4H-SiC (P63mc), Mg on Si's site next to interstitial C, 4H polytype, charge -2, on the Si site with 4 C at 1.88 to 1.89 Å and the C site with 4 Si at 1.88 to 1.90 Å, atom: Si with 5 C at 1.85 to 1.94 Å, 1.9 Å from the defect | r²SCAN | ground-state q_Bader(Si): 2.80 e | defect-induced change in the Bader charge on silicon: 0.07 e
OH⁻-induced Ge–O bond breaking in the oxidized-SiGe model compound Ge(OH)F2-OSiH3 in water, 3 added explicit waters, c(etchant) = 1 mol/L, along the associative path | ωB97M-V/SMD//B3LYP-D4 (remark: this method missed its lab check) | ΔG_RC relative to isolated reactants (T = 25 °C): -28.1 kJ/mol | activation free energy from the separated reactants to the first transition state (Ge–O bond formation) at 25 °C: -18.5 kJ/mol | Gibbs free energy of the first intermediate (adduct) relative to the separated reactants at 25 °C: -25.0 kJ/mol | Gibbs free energy of TS2 (2 H transfers) relative to the separated reactants at 25 °C: -17.4 kJ/mol | relative free energy at 25 °C of the adduct formed as the second intermediate, with the sum of the isolated reactants set to zero: -97.6 kJ/mol | ΔG(isolated reactants → TS3) at 25 °C with the Ge-O bond forming in TS3: -71.6 kJ/mol